First-principles data

When a loss peak (mostly the symmetric N-H stretch of NH2 bonded to Si) in the infrared difference spectrum (after less before, reacting groups only, field normal to the surface, 20 cm-1 line width) of the step N-H* + HfCl4 → N-HfCl3* + HCl on amorphous Si₃N₄ with 4.3 NH₂/nm² and 4.3 NH/nm² (A_cell = 1.2 nm²) is calculated with r2SCAN+rVV10 (remark: such values missed their lab check in r2SCAN+rVV10; one small patch, and a learned potential made the glass; the product may have lower forms), the vibrational frequency in the harmonic approximation is 3471 cm⁻¹.
When [VO(C₂H₅O₇P₂)(OH)(H₂O)₂]²⁻ dissolved in water (octahedral, doublet, ligand bound by 2 phosphoryl O, protonated at alcohol O and phosphoryl O; ligand, in any protonation state: 1-hydroxyethane-1,1-diphosphonate) is calculated with ωB97M-V/SMD//B3LYP-D4 with 12 explicit outer waters, the total outer-water charge (IAO) is -0.43 e.
We ran DFT-HSE06 on Cd on C's site in C (space group Fd-3m) (net spin 1 μB at charge -1 and 0 μB at charge -2) (remark: such values missed their lab check) and found that its 0 K emission peak width (FWHM) for capture of a CBM electron by the -1 charge state is 0.18 eV and its 0 K emission peak width (FWHM) for capture of a VBM hole by the -2 charge state is 0.18 eV.
When titanium on the zirconium site (Ti_Zr) in zirconium monocarbide (space group Fm-3m) is calculated with DFT-r2SCAN, the Bader charge on Ti is 1.80 e, the μ(Ti) is 0 μ_B, the relaxation volume is -5.3 Å³ and the nearest Ti–C separation is 2.30 Å.
We ran DFT-HSE06 on calcium on the hafnium site paired with nitrogen on the oxygen site (Ca_Hf–N_O) in monoclinic hafnium dioxide (space group P2₁/c) (charge -2, spin 1/2, on the O site with 4 Hf at a mean 2.20 Å, about C1 symmetry, nucleus: O with 4 Hf at 2.11 to 2.30 Å, 2.6 Å from the atom with the most spin) and found that its a_iso(¹⁷O) is -12.2 MHz, its electron–nuclear dipolar coupling constant T for ¹⁷O (A∥ = A_iso + 2T) is -4.53 MHz, its atomic spin population (Voronoi partitioning) is 0.025 electrons, its s contribution to the site's PAW-sphere spin magnetisation is 0.002 electrons and its integrated p spin density inside the atomic PAW sphere is 0.021 electrons.
When the reaction Sc(Me-amd)(Cp)* → Sc(Cp)* + Me-amd* on Sc/Si-terminated ScSi(010) (axes c < a < b) (Me-amd: N,N'-dimethylacetamidinate) is calculated with harmonic transition-state theory on rev-vdW-DF2 (remark: this method missed its lab check on barriers), the log10 of the forward rate constant in s⁻¹ at 200 °C is -8.2, the log10 of the forward rate constant in s⁻¹ at 300 °C is -4.5, the log10 of the forward rate constant in s⁻¹ at 400 °C is -1.8 and the log10(k_rev/s⁻¹) at 300 °C, per site at unit coverages is 7.0.
We ran DFT-r2SCAN on Sc on Si's site next to vanadium (V, which isn't a vacancy) on Si's site in 4H-SiC (space group P63mc) (on the quasi-cubic site of Si and the quasi-cubic site of Si, net spin 1 μB at charge -1 and 2 μB at charge -2) (remark: the pair isn't bound at some charges; this method missed its lab check) and found that its (-2/-1) level relative to the valence band maximum is 2.48 eV and its (-2/-1) level's depth below the conduction band minimum is 0.12 eV.
We ran DFT-HSE06 on a substitutional tin dopant paired with interstitial nitrogen (Sn_Si–Nᵢ) in diamond cubic elemental silicon (space group Fd-3m) (total spin moment of 1 μB in the 0 charge state and 0 μB in the -1 charge state, with a metastable structure in the 0 charge state) and found that its (-1/0) level relative to the valence band maximum is 1.02 eV and its (-1/0) level's depth below the conduction band minimum is 0.12 eV.